formula, symmetry, functional, result, expt.
Cs2At2Cl5, C2/m, r²SCAN+rVV10, nearest-neighbour bond length d(At–Cl) 2.60 Å; nearest-neighbour bond length d(Cs–Cl) 3.51 Å, -
chalcopyrite zinc tin arsenide, I-42d, r²SCAN+rVV10, slope of Eg versus pressure 76.5 meV/GPa; calculated band gap volume deformation potential -4.96 eV; calculated logarithmic volume derivative of the minimum direct bandgap -4.96 eV; bulk modulus 64.9 GPa, pressure slope of the gap 82 meV/GPa (absorption)
Cu2O(SeO4), C2/m, r²SCAN, energy above the convex hull 18 meV atom⁻¹; cohesion energy 3.76 eV per atom; density 4.70 g/cc, -
PdPb2, I4/mcm, r²SCAN, CIE L* 85; colour parameter a* 0.00; CIE b* 4; C* (CIELAB color) 4, -
CoFeSbO6, P-31c, r²SCAN+U, VB effective density of states at 300 K 1.7e+20 cm⁻³; E(VB) − E(VB−1) in the spin channel of the valence-band maximum 0.00 eV; energy separation between the spin-up and spin-down valence-band maxima 0.22 eV, -
Ru5ZnAl6, Immm, r²SCAN, ε1 at 633 nm 2.4; imaginary part of the dielectric function at 633 nm 18, -
CaCoGa3, C2/m, r²SCAN, C44 38.6 GPa; C55 46.8 GPa; C66 48.1 GPa; C15 -13.5 GPa; C25 -4.0 GPa; C35 7.0 GPa, -
RbPTeSe3, C2/m, r²SCAN+rVV10, bare plasma frequency ωpl 2.51 eV; rms Fermi velocity ⟨v_F²⟩^(1/2) 4.72 ×10⁵ m/s; resistivity–mean free path product (ρλ) 46.4 ×10⁻¹⁶ Ω m²; plasma frequency along the direction where it is lowest 0.61 eV; max. plasma freq. 4.15 eV; ρ0λ along the best axis 19.6 ×10⁻¹⁶ Ω m², -
PbCuIrO5, C2/m, r²SCAN+U, Fermi-level DOS including spin-orbit effects 0.21 per eV per atom, -
EuCu2SiS4, I-42m, r²SCAN shifted to the HSE06 gap, calculated offset of the absorption onset above the band gap 0.40 eV; direct absorption onset at α = 10 μm⁻¹ 2.91 eV; direct absorption coefficient at 589 nm 0.00 per μm; ideal PCE at 0.5 μm absorber thickness (direct transitions only) 12.4 %, -
C14H14N4S4, C2/c, r²SCAN, r²SCAN energy gap without spin-orbit interaction 3.45 eV, -
YHf2In4, I4/mmm, r²SCAN, distance between nearest hafnium atoms 2.98 Å; distance between nearest indium atoms 3.00 Å; nearest-neighbour bond length d(Y–In) 3.13 Å, -